crystal & space group & case & method & remark & result \\
\hline
Mg4ScZn5 & P4/mmm & neutral Sc vacancy, 40-atom cell, from the pure elements & PET-MAD-S 1.6 (machine-learned potential) & - & E_form 2.0 eV \\
CsBeF3 & P212121 & - & r²SCAN & doubtful & hole eff. mass (directional harmonic avg.) 5.890 mₑ \\
La3Co & Pnma & (001) surface, 6.5 Å film & r²SCAN & - & average nearest-neighbor distance 2.548 Å; film thickness t from the outermost nuclear positions 5.603 Å; minimum nearest-neighbour distance 2.198 Å \\
AgSbH4F2 & No. 139 & - & r²SCAN & - & density of states N(E) averaged over approximately E_F ± 0.4 eV 0.076 states/eV per atom \\
CuAuPt4 (110) & No. 123 & 7.8 Å film & EAM (force field) & - & surface energy σ 2.0 J/m^2 \\
Y2C3N6 & No. 2 & Ir substituting for Y, 1 in 6 & HSE & doubtful: it includes the strain energy of another functional's geometry & substitution energy 8.5 eV \\
trirutile V2WO6 & - & P substituting for O (site 1 of 2), 1 in 24 & GGA-PBEsol & doubtful & substitution energy 6.2 eV \\
Mo3Mg2O8 & No. 186 & Mn substituting for Mg (4-fold site), 1 in 4 & AM05 & doubtful: it includes the strain energy of another functional's geometry & substitution energy 2.3 eV \\
NiPd4 (001) & No. 139 & 9.3 Å film & r²SCAN & - & spin polarisation in the vicinity of the Fermi level -47.10 % \\
LaRuCoB2 & I-4m2 & neutral La-on-Co antisite, 25-atom cell & r²SCAN & - & average outward displacement of the defect's nearest neighbors 0.492 Å; displacement d_max of the most displaced host atom 0.499 Å \\
SnCuAg2Te4 & No. 121 & - & MACE-MPA-0 (machine-learned potential) & - & volume per atom 32 Å^3/atom \\
ZnNi2Co & No. 139 & - & SOGGA & - & calculated band gap 0.0 eV \\
Ti2Hf2N3 (001) & No. 12 & 15.2 Å film & HSE & doubtful: it includes the strain energy of another functional's geometry & surface energy σ 2.2 J/m^2 \\
WMo4Ge10 & Fmmm & (001) surface, 11.7 Å film & GGA-PBEsol & - & surface energy σ 1.9 J/m^2 \\
WZn2MgN4 (100) & No. 121 & 11.7 Å film & HISS & - & calculated band gap 1.7 eV \\
orthorhombic copper germanate & - & Se substituting for Ge, 25% Se & r2SCAN+rVV10 & not the ground state & total magnetization of the cell 4 Bohr magnetons; maximum site-projected spin moment 0.719 Bohr magnetons \\
BaAg4As2 & P42/mnm & Si substituting for As, 1 in 8 & HSE & - & density of states N(E) averaged over approximately E_F ± 0.4 eV 0.191 states/eV per atom \\
CrPO5 & No. 9 & neutral O vacancy (site 1 of 5), 28-atom cell & r2SCAN+rVV10 & - & total magnetization of the cell 6 Bohr magnetons; maximum site-projected spin moment 2.270 Bohr magnetons \\
silver trifluoride (001) & No. 62 & 8.4 Å film & HSE & doubtful & calculated minimum vertical band gap 0.582 eV \\
RuAsSe (001) & No. 4 & 8.5 Å film & GGA-PBEsol & - & calculated band gap 0.0 eV \\
RhHfSi & No. 62 & neutral Rh vacancy, 24-atom cell & r²SCAN & - & average outward displacement of the defect's nearest neighbors -0.079 Å; displacement d_max of the most displaced host atom 0.116 Å \\
W3S2 & I4/mmm & - & GFN1-xTB (tight binding) & - & volume per atom 16 Å^3/atom \\
SnAg2RaSe4 (001) & No. 23 & 8.5 Å film & PET-MAD-S 1.6 (machine-learned potential) & - & surface energy σ 0.3 J/m^2 \\
Ag5Cu3Pd & No. 44 & - & N12 & - & E_form 0.0 eV atom⁻¹ \\
Ru6MgAs4 & No. 187 & Au substituting for Ru (4-fold site), 1 in 18 & r²SCAN & - & substitution energy 0.7 eV \\
TlK2AsCl6 & No. 146 & neutral interstitial Tl, 30-atom cell & LDA & - & total magnetization of the cell 1 Bohr magnetons; maximum site-projected spin moment 0.283 Bohr magnetons \\
Ga2In3PSb4 & No. 44 & - & LDA & doubtful: it includes the strain energy of another functional's geometry & E_form -0.1 eV atom⁻¹ \\
TaCaNO2 & No. 140 & - & WC & doubtful: it includes the strain energy of another functional's geometry & E_form -2.6 eV atom⁻¹ \\
PbF3 & Fm-3m & (001) surface, 18.0 Å film & HSE & - & average nearest-neighbor distance 2.097 Å; film thickness t from the outermost nuclear positions 17.34 Å; minimum nearest-neighbour distance 1.989 Å \\
IrPd & Fddd & - & r2SCAN+SOC & - & volume per atom 14 Å^3/atom \\
AuCsTe (001) & No. 51 & 14.5 Å film & HSE03+SOC & - & ionization potential (IP) 3.7 eV \\
Nb3Ti3GeSi2 & No. 189 & - & HISS+SOC & - & calculated band gap 0.0 eV \\